Simulation summary

CsNaGa2H8 in R-3 | r2SCAN meta-GGA | vibrational Helmholtz energy A$_{vib}$ at 50 K 130 meV/atom | vibrational Helmholtz energy A$_{vib}$ at 100 K 126 meV/atom | vibrational Helmholtz energy A$_{vib}$ at 200 K 113 meV/atom | vibrational Helmholtz energy A$_{vib}$ at 298 K 94 meV/atom | vibrational Helmholtz energy A$_{vib}$ at 600 K 8 meV/atom | vibrational Helmholtz energy A$_{vib}$ at 1000 K -150 meV/atom
monoclinic manganese tungstate in #13 | r²SCAN+U | vibrational Helmholtz energy A$_{vib}$ at 50 K 70 meV/atom | vibrational Helmholtz energy A$_{vib}$ at 100 K 68 meV/atom | vibrational Helmholtz energy A$_{vib}$ at 200 K 59 meV/atom | vibrational Helmholtz energy A$_{vib}$ at 298 K 43 meV/atom | vibrational Helmholtz energy A$_{vib}$ at 600 K -43 meV/atom | vibrational Helmholtz energy A$_{vib}$ at 1000 K -211 meV/atom
rhombohedral CuMg$_{2}$Co$_{3}$O$_{8}$ in #160 | r²SCAN+U | vibrational Helmholtz energy A$_{vib}$ at 50 K 79 meV/atom | vibrational Helmholtz energy A$_{vib}$ at 100 K 78 meV/atom | vibrational Helmholtz energy A$_{vib}$ at 200 K 73 meV/atom | vibrational Helmholtz energy A$_{vib}$ at 298 K 62 meV/atom | vibrational Helmholtz energy A$_{vib}$ at 600 K -6 meV/atom | vibrational Helmholtz energy A$_{vib}$ at 1000 K -150 meV/atom
stannite-type Cu$_{2}$MnGeTe$_{4}$ | r²SCAN+rVV10 | vibrational Helmholtz energy A$_{vib}$ at 50 K 23 meV/atom | vibrational Helmholtz energy A$_{vib}$ at 100 K 17 meV/atom | vibrational Helmholtz energy A$_{vib}$ at 200 K -9 meV/atom | vibrational Helmholtz energy A$_{vib}$ at 298 K -46 meV/atom | vibrational Helmholtz energy A$_{vib}$ at 600 K -203 meV/atom | vibrational Helmholtz energy A$_{vib}$ at 1000 K -472 meV/atom
21H-silicon carbide | r2SCAN meta-GGA | vibrational Helmholtz energy A$_{vib}$ at 50 K 112 meV/atom | vibrational Helmholtz energy A$_{vib}$ at 100 K 112 meV/atom | vibrational Helmholtz energy A$_{vib}$ at 200 K 110 meV/atom | vibrational Helmholtz energy A$_{vib}$ at 298 K 104 meV/atom | vibrational Helmholtz energy A$_{vib}$ at 600 K 58 meV/atom | vibrational Helmholtz energy A$_{vib}$ at 1000 K -50 meV/atom
Na2BaMg(PO4)2 in P-3 | r2SCAN meta-GGA | vibrational Helmholtz energy A$_{vib}$ at 50 K 79 meV/atom | vibrational Helmholtz energy A$_{vib}$ at 100 K 78 meV/atom | vibrational Helmholtz energy A$_{vib}$ at 200 K 68 meV/atom | vibrational Helmholtz energy A$_{vib}$ at 298 K 51 meV/atom | vibrational Helmholtz energy A$_{vib}$ at 600 K -34 meV/atom | vibrational Helmholtz energy A$_{vib}$ at 1000 K -200 meV/atom
rhombohedral sodium titanium phosphate in #167 | r2SCAN meta-GGA | vibrational Helmholtz energy A$_{vib}$ at 50 K 91 meV/atom | vibrational Helmholtz energy A$_{vib}$ at 100 K 89 meV/atom | vibrational Helmholtz energy A$_{vib}$ at 200 K 82 meV/atom | vibrational Helmholtz energy A$_{vib}$ at 298 K 68 meV/atom | vibrational Helmholtz energy A$_{vib}$ at 600 K -6 meV/atom | vibrational Helmholtz energy A$_{vib}$ at 1000 K -155 meV/atom
orthorhombic CuMnHfSe$_{4}$ in #74 | r2SCAN meta-GGA | vibrational Helmholtz energy A$_{vib}$ at 50 K 25 meV/atom | vibrational Helmholtz energy A$_{vib}$ at 100 K 19 meV/atom | vibrational Helmholtz energy A$_{vib}$ at 200 K -4 meV/atom | vibrational Helmholtz energy A$_{vib}$ at 298 K -39 meV/atom | vibrational Helmholtz energy A$_{vib}$ at 600 K -190 meV/atom | vibrational Helmholtz energy A$_{vib}$ at 1000 K -449 meV/atom